Within r2SCAN shifted to the HSE06 gap, orthorhombic BaCuO₂ (space group Cmcm, orthorhombic) is found to have a long-wavelength index of refraction of 2.02, an electronic part of the relative permittivity (ε_el) of 4.08, a refractive index at 589 nm of 2.09, a long-wavelength refractive-index anisotropy of 0.168, a Δn(589 nm) of 0.215 and an Abbe value of 16.